Compound, Symmetry, System, Method, Remark, Result, lab value
rhodium tin antimonide (Rh6SnSb), Fm-3m, -, HSE06, -, density of states within about 0.4 eV of the Fermi level 0.523 states/eV per atom, -
Ti3Co2Ga3, P31m, "neutral Ga vacancy, 24-atom cell, from the pure elements", vdW-DF2, doubtful: it includes the strain energy of another functional's geometry, formation energy 1.3 eV, -
MgPdAu6, Fmmm, "(110) surface, 11.7 Å film", r2SCAN, -, work function 4.9 eV, -
RuRh4Al5, P4/mmm, "(110) surface, 8.4 Å film", LDA, -, work function 5.1 eV, -
tantalum vanadium oxide (TaVO5), P4/n, "(100) face, d_slab = 3.4 Å", WC, doubtful: the cell's symmetry or starting geometry may have kept it from a lower structure, electron affinity 6.0 eV, -
Y4ScSe4, I4/m, -, SevenNet-l3i5 (machine-learned potential), -, formation energy -1.5 eV/atom, -
thallium tin telluride (Tl2SnTe5), Fmmm, "neutral Tl-on-Te antisite (site 2 of 4), supercell of 32 atoms", HSE06, -, computed widest gap near the Fermi level 0.464 eV; computed gap between filled and empty levels 0.000 eV, undoped Tl2SnTe5 (phase not stated): band gap 0.25 eV (Seebeck curve shape)
W-Co compound WCo8, I4/mmm, -, r2SCAN, -, density 10.70 g/cm³; mean distance to the nearest neighbour 2.460 Å; lattice constant a 7.550 Å; lattice constant c 3.567 Å; mean distance from Co to its 12 nearest neighbours 2.515 Å, -
Ti-Au compound TiAu9, C2/m, "Cd atom occupying an Au lattice site (site 2 of 5), 1 of 27 replaced", PBEsol, -, substitution energy -0.4 eV, -
Cu4Sn3Pb5, P-43m, -, HSE06, -, bulk modulus 55 GPa, -
V3S4, P63/m, "Te substituting for S (4-fold site), 1 in 16", r2SCAN, -, substitution energy 1.5 eV, -
calcium palladium aluminum silicide (CaPdAlSi2), I-4m2, "(100) face, d_slab = 4.1 Å", PBEsol, -, density of states within about 0.2 eV of the Fermi level 0.274 states/eV per atom, -
niobium nickel indium carbide (Nb4NiInC2), P-6m2, -, HISS, -, computed band gap 0.0 eV, -
Rh2ZnB, Cmcm, "(110) surface, 13.9 Å film", HISS, -, work function 4.1 eV, -
Sc-Ir-Co-Sn compound Sc3Ir2CoSn3, P-62m, "Nb atom occupying a Sc lattice site, 1 of 9 replaced", r2SCAN, doubtful, density of states within about 0.4 eV of the Fermi level 0.349 states/eV per atom; net spin moment of the cell 1.095 μB; largest spin moment on one atom 0.706 μB, -
vanadium monosulfide(11-20) surface, P-6m2, d_slab = 7.8 Å, PBEsol, -, surface energy 1.6 J/m2, -
W-Cr compound WCr, Pm-3m, -, PBEsol, -, density of states within about 0.4 eV of the Fermi level 0.559 states/eV per atom, -
Ca-Rh-Sn compound CaRh3Sn2, P6mm, "Ta atom occupying a Ca lattice site, 1 of 6 replaced", r2SCAN, -, density of states within about 0.4 eV of the Fermi level 0.463 states/eV per atom, -
calcium chromium nitride (Ca2CrN3), P-1, "(100) face, d_slab = 4.7 Å", HSE06, -, computed band gap 1.8 eV, -
CN6Ti7, C2/m, "neutral Ti vacancy (site 3 of 4), supercell of 42 atoms", r2SCAN, -, mean outward shift of the defect site's first shell of neighbours 0.071 Å; largest shift of a host atom 0.114 Å, -
manganese zinc carbide (Mn2ZnC), R-3m, "(11-20) face, d_slab = 8.4 Å", HISS, -, density of states within about 0.2 eV of the Fermi level 0.239 states/eV per atom; spin polarisation near the Fermi level -19.11 %; largest spin moment on one atom 3.486 μB, -
copper bismuth oxide(100) surface, I4/mmm, d_slab = 3.9 Å, r2SCAN, -, density of states within about 0.2 eV of the Fermi level 0.208 states/eV per atom, -
CsCrI3, Pbcn, "Se substituting for I (site 1 of 2), 1 in 24", HSEsol, doubtful, computed widest gap near the Fermi level 0.859 eV; computed gap between filled and empty levels 0.859 eV, -
zirconium palladium germanide (ZrPd3Ge2), Pmc21, "Al atom occupying a Ge lattice site (next to 8 Pd and 1 Zr), 1 of 8 replaced", r2SCAN+SOC, doubtful: it includes the strain energy of another functional's geometry, substitution energy -0.6 eV, -
ordered CdS0.25Te0.75, Amm2, "Bi atom occupying a Te lattice site (site 2 of 2), 1 of 12 replaced", HSE06, -, computed widest gap near the Fermi level 0.366 eV, -
Mg-Zr-Pd-Zn compound MgZrPdZn, F-43m, "(110) face, d_slab = 13.7 Å", HISS, -, work function 3.9 eV, -
Sr-Au-Zn compound SrAu10Zn2, P-1, -, r2SCAN, -, lattice constant a 5.504 Å; lattice constant b 6.952 Å; lattice constant c 7.457 Å, -
Ir-Co-Ni-Ga compound IrCo2NiGa4, R-3m, "(10-10) face, d_slab = 5.9 Å", r2SCAN+rVV10, -, work function 4.7 eV, -
Ta-Mn-Ru-Ga compound TaMnRuGa, F-43m, "neutral Mn vacancy, supercell of 32 atoms", PBEsol+DMFT, -, largest lasting moment of a d shell in the paramagnet 2.523 μB; largest instantaneous moment of a d shell 2.927 μB, -
Mg14GaSn, P-6m2, "neutral Mg vacancy (next to 1 Ga, 10 Mg and 1 Sn), 32-atom cell, from the pure elements", BLYP, doubtful: it includes the strain energy of another functional's geometry, formation energy 0.2 eV, -
La-Ir-Pt compound La3IrPt, C2/m, "(001) face, d_slab = 9.4 Å", r2SCAN, -, surface energy 0.5 J/m2, -
Na3LiWO5, P-1, "(100) surface, 10.4 Å film", N12-SX, -, computed smallest direct gap 3.365 eV, -